In experiments on KSn2P3O12 (NASICON type, R-3), the density is 3.9443 g/cm³ (single crystal, 298 K, X-ray density, single-crystal X-ray diffraction). Within DFT-r2SCAN, KSn$_2$P$_3$O$_{12}$ in R$\bar{3}$c, no. 167 is found to have a density of 3.73 g/cc, a decomposition energy (negative if stable) of 8 meV per atom and a cohesive energy E$_c$ of 5.15 eV/atom.

Cu$_2$CaGe$_2$ in I4/mmm, no. 139 was studied in DFT-r2SCAN, where its density equals 6.02 g/cc, its decomposition energy (negative if stable) equals -46 meV per atom, its cohesive energy E$_c$ equals 3.94 eV/atom and its density of states at the Fermi level equals 0.30 per eV per atom.

GaAgGeTe$_4$ in I$\bar{4}$, no. 82 was studied in r2SCAN+rVV10, where its density equals 5.74 g/cc and its cohesive energy E$_c$ equals 3.09 eV/atom.

Experiment gives BaSnO3 (Pm-3m) a density of 7.24 g/cm³. cubic barium stannate in Pm$\bar{3}$m, no. 221 was studied in DFT-r2SCAN, where its density equals 7.16 g/cc, its decomposition energy (negative if stable) equals -36 meV per atom and its cohesive energy E$_c$ equals 5.23 eV/atom.